Relaxed structures from a DFT study of C on N's site next to a vacancy of B in BN (F-43m)

They can include metastable forms, forms that only their symmetry keeps from distorting, and reference structures, such as a clean host or a free molecule. Many lattices were held, and may come from another functional. Learned potentials proposed many of the starting structures, and made any amorphous part.

A supercell with the defect (107 B, 1 C and 107 N atoms, charge -1, net moment 1 μB), relaxed in HSE06:
215
Lattice="0 10.8294 0 -10.8294 0 0 0 0 10.8294" pbc="T T T"
B -3.609 0 0
B -9.022 1.801 0.002
B -5.409 1.812 0
B -1.806 1.806 0.006
B -3.611 3.611 0.002
B 0.001 3.612 0.002
B -1.81 5.411 0.007
B -10.825 7.238 0.029
B -3.612 7.219 0
B -1.803 9.021 0.003
B -0.006 10.824 0.056
N -9.928 0.915 0.92
N -6.299 0.92 0.904
N -2.711 0.905 0.906
N -8.121 2.71 0.903
N -4.511 2.713 0.903
N -0.904 2.709 0.906
N -9.929 4.514 0.902
N -6.321 4.517 0.9
N -2.715 4.507 0.904
N -8.132 6.33 0.892
N -4.516 6.318 0.902
N -0.927 6.296 0.907
N -10.019 8.081 0.946
N -6.319 8.128 0.896
N -2.713 8.12 0.905
N -4.512 9.929 0.902
N -0.925 9.927 0.923
N -8.042 10.015 0.949
B -5.413 0.005 1.805
B -10.827 1.808 1.812
B -7.217 1.808 1.805
B -3.61 1.807 1.806
B -9.027 3.615 1.803
B -5.418 3.615 1.803
B -1.807 3.609 1.808
B -7.232 5.43 1.795
B -3.615 5.415 1.805
B -0.008 5.418 1.807
B -5.423 7.226 1.798
B -1.809 7.214 1.81
B -9.065 7.26 1.764
B -10.826 8.995 1.787
B -7.237 9.032 1.782
B -3.612 9.024 1.805
B -9.026 10.818 1.791
B -1.81 10.823 1.812
N -8.117 0.912 2.714
N -4.511 0.906 2.71
N -0.905 0.903 2.712
N -9.928 2.712 2.712
N -6.317 2.713 2.708
N -2.709 2.707 2.71
N -8.125 4.517 2.704
N -4.517 4.513 2.708
N -0.908 4.507 2.712
N -9.936 6.308 2.716
N -6.323 6.322 2.702
N -2.717 6.313 2.712
N -8.132 8.132 2.695
N -4.516 8.122 2.707
N -0.927 8.117 2.728
N -9.928 9.925 2.703
N -6.31 9.933 2.712
N -2.715 9.927 2.714
B -7.219 0.002 3.608
B -3.611 -0.001 3.611
B -9.024 1.807 3.61
B -5.415 1.808 3.609
B -1.804 1.803 3.612
B -7.223 3.615 3.606
B -3.612 3.61 3.61
B -0.002 3.61 3.612
B -9.033 5.42 3.605
B -5.421 5.419 3.605
B -1.809 5.413 3.611
B -7.232 7.229 3.595
B -3.615 7.219 3.609
B -0.008 7.217 3.606
B -9.028 9.027 3.596
B -5.417 9.026 3.607
B -1.81 9.018 3.614
B -10.826 10.822 3.603
N -9.927 0.902 4.512
N -6.315 0.906 4.512
N -2.707 0.902 4.514
N -8.121 2.711 4.512
N -4.512 2.709 4.513
N -0.903 2.706 4.515
N -9.929 4.509 4.515
N -6.319 4.515 4.509
N -2.71 4.51 4.514
N -8.125 6.32 4.507
N -4.517 6.316 4.511
N -0.908 6.312 4.517
N -9.929 8.122 4.51
N -6.32 8.123 4.507
N -2.715 8.12 4.517
N -8.122 9.929 4.51
N -4.512 9.928 4.513
N -0.903 9.926 4.514
B -5.413 0 5.412
B -10.828 1.802 5.415
B -7.219 1.807 5.413
B -3.608 1.804 5.415
B -9.025 3.611 5.413
B -5.416 3.612 5.413
B -1.805 3.608 5.416
B -7.222 5.418 5.409
B -3.612 5.414 5.414
B -0.001 5.412 5.414
B -9.027 7.221 5.409
B -5.418 7.22 5.409
B -1.807 7.216 5.415
B -7.221 9.026 5.41
B -3.611 9.022 5.413
B 0.001 9.022 5.412
B -9.023 10.828 5.413
B -1.802 10.827 5.414
N -8.119 0.904 6.314
N -4.51 0.903 6.316
N -0.901 0.901 6.319
N -9.926 2.706 6.318
N -6.315 2.709 6.315
N -2.706 2.706 6.318
N -8.121 4.512 6.313
N -4.512 4.511 6.316
N -0.903 4.509 6.319
N -9.928 6.312 6.312
N -6.317 6.316 6.311
N -2.709 6.314 6.317
N -8.121 8.122 6.314
N -4.511 8.121 6.311
N -0.904 8.118 6.315
N -9.926 9.926 6.318
N -6.311 9.928 6.309
N -2.707 9.926 6.316
B -3.607 -0.001 7.219
B -9.018 1.805 7.219
B -5.412 1.806 7.218
B -1.802 1.803 7.221
B -10.828 3.61 7.222
B -7.218 3.612 7.217
B -3.608 3.609 7.22
B -9.024 5.415 7.218
B -5.415 5.415 7.217
B -1.804 5.413 7.222
B -10.826 7.212 7.216
B -7.217 7.219 7.216
B -3.61 7.218 7.217
B -9.022 9.023 7.224
B -5.409 9.023 7.212
B -1.806 9.018 7.218
B -10.826 10.825 7.222
B -7.211 10.827 7.213
N -9.925 0.904 8.12
N -6.311 0.906 8.118
N -2.705 0.902 8.122
N -8.119 2.71 8.12
N -4.51 2.708 8.121
N -0.901 2.706 8.123
N -9.926 4.512 8.122
N -6.315 4.511 8.118
N -2.707 4.51 8.122
N -8.117 6.31 8.112
N -4.51 6.314 8.118
N -0.905 6.313 8.121
N -9.928 8.104 8.108
N -6.298 8.121 8.103
N -2.71 8.118 8.12
N -8.099 9.929 8.105
N -4.508 9.928 8.118
N -0.907 9.926 8.118
B -5.412 0 9.024
B -10.826 1.802 9.029
B -7.211 1.811 9.026
B -3.607 1.805 9.025
B -9.023 3.612 9.025
B -5.413 3.612 9.023
B -1.802 3.61 9.027
B -10.825 5.422 9.031
B -7.219 5.417 9.021
B -3.611 5.413 9.025
B -9.023 7.237 9.037
B -5.413 7.219 9.019
B -1.81 7.212 9.031
B -7.215 9.022 9.022
B -3.609 9.024 9.024
B -0.006 8.968 9.029
B -8.969 10.825 9.027
B -1.804 10.826 9.028
N -8.045 8.081 9.841
C -10.011 10.003 9.849
N -8.099 0.919 9.925
N -4.508 0.906 9.925
N -0.907 0.905 9.928
N -9.926 2.706 9.928
N -6.311 2.715 9.925
N -2.707 2.708 9.928
N -8.122 4.514 9.925
N -4.512 4.511 9.925
N -0.903 4.511 9.928
N -9.928 6.322 9.929
N -6.31 6.312 9.92
N -2.715 6.31 9.927
N -4.512 8.122 9.924
N -0.925 8.102 9.927
N -6.307 9.932 9.921
N -2.709 9.927 9.926
B -7.213 0.003 10.828
B -7.221 3.615 10.828
B -9.028 5.429 10.827
B -5.417 5.418 10.827
B -7.239 7.245 10.818
B -5.419 9.028 10.826
